Simulation summary

compound  symmetry  system  theory  remark  result
α-Al2O3  -  F–Zn defect pair (FO–ZnAl), charge -2, atom: Zn with 3 O at 1.98 to 2.53 Å and 1 F at 2.17 Å, part of the defect  PBEsol ΔSCF on r2SCAN geometries  such values missed their lab check, which had only other elements  Zn 2p XPS chemical shift vs. Zn on the Al site (q = -1) -0.47 eV
interstitial O defect in the near-interface region of a HfO2/SiO2/Si0.5Ge0.5(001) stack with the Si0.5Ge0.5 strained to match Si  -  in amorphous SiO2, 0.1 Å from interface 1, where the upper (001) face of Si0.5Ge0.5 meets SiO2, in charge state 0 bonded to 2 Si, in charge state -2 to 2 Si  HSE06  one site in one model; one charge is only metastable; the defect moves or rebonds away from this site; not converged with the cell's size; this method missed its lab check  vertical transition level relative to the valence band maximum of Si0.5Ge0.5, q = -1 → -2 1.16 eV; E(q = -2, geometry of q = -1) − E(q = -2, relaxed geometry) 0.20 eV; vertical transition level relative to the valence band maximum of Si0.5Ge0.5, q = -2 → -1 0.81 eV; E(q = -1, geometry of q = -2) − E(q = -1, relaxed geometry) 0.15 eV; configuration coordinate displacement ΔQ for the -1/-2 transition 2.0 amu^½ Å
amorphous Ta45Ti30N25  -  melt-quenched  PBEsol  a learned potential made the glass  N-to-closest-N separation (typ.) 2.86 Å; typical d(N–nearest Ti) 2.03 Å; typical d(N–nearest Ta) 2.08 Å; Ti-to-closest-Ti separation (typ.) 2.77 Å; typical d(Ti–nearest Ta) 2.77 Å; Ta-to-closest-Ta separation (typ.) 2.77 Å
hydrogen-passivated Si(100)-2×1 surface with one H bonded to each dimer Si atom  -  reaction Si-H* + LaCp3 → Si-La(C5H5)2* + CpH (ligand exchange on a hydrogen-ended surface), 1.18 nm² surface cell  r2SCAN+rVV10  its k-points omit Γ, so the gap may be too wide  calculated thin-slab band gap including surface states before the reaction 1.69 eV; calculated energy gap of the thin slab including surface states at the reaction's saddle point 1.68 eV; calculated thin-slab band gap including surface states after the reaction and removal of any gaseous product 1.67 eV
NiSi2  Fm-3m, cubic  La substituting for Ni (LaNi), Δμ_i ≤ 0 and vacancy E_f ≥ 0 as the only bounds on the rich limits, no limits from other compounds  r²SCAN  not checked against measurements  solution energy of La under Ni-rich conditions, relative to bulk La 5.59 eV; solution energy of La under Si-rich conditions, relative to bulk La 5.25 eV
TiSi  Pnma  P trapped at a vacancy of Si, P next to 2 Si and 7 Ti  r²SCAN  -  P vibrational energy ħω (lowest of three modes, frozen host lattice) 37 meV; second-lowest of the three local vibrational mode energies of P (host atoms fixed) 39 meV; highest vibrational mode energy ħω of P (host atoms fixed) 41 meV
zinc-blende ZnS  -  La in an interstitial position (La_i), at the global minimum of its migration energy profile  r²SCAN  not checked against measurements  relaxation volume for q = +3, E_F at the VBM 46.8 Å^3; V_rel (q = +3, E_F = CBM) 74.9 Å^3
O in a subsurface interstitial site below the Ni-terminated (100) face of Ni2Si in the δ phase  -  axis convention b < a < c, θ(O) = 1.9 nm⁻², preferred site 0–2.15 Å deep  r2SCAN+rVV10 on rescaled rev-vdW-DF2 geometries  the same calculation in rev-vdW-DF2 missed its lab check on pure metals; a whole plane shifted sideways, so it may depend on the slab's size  relative energy vs. surface O 2.47 eV